{"compound": "ordered ZrIBr0.5Cl0.5", "space_group": "P1", "method": "r²SCAN+D3(BJ)", "remark": "doubtful", "effective mass of electrons [m₀]": 0.90}
{"compound": "TiAuAl", "system": "(11-20) film, about 11 Å thick, with In for the outermost Al", "method": "r2SCAN meta-GGA", "work function φ [eV]": 4.51}
{"compound": "In2PdRh3Y2", "space_group": "P3m1", "system": "neutral antisite In on the Pd sublattice, 32-atom cell", "method": "HSE06 hybrid DFT", "density of states within about 0.4 eV of the Fermi energy [states/eV per atom]": 0.441}
{"compound": "HgCdAsBr", "space_group": "Pmma", "system": "freestanding sheet, 1 layer", "method": "HISS+SOC", "theoretical lowest direct bandgap [eV]": 2.672}